formula, symmetry, method, formation energy [eV per atom]
Sr2ZnO2Br2, "C2/m, #12", r2SCAN+D3(BJ)-ATM, -2.5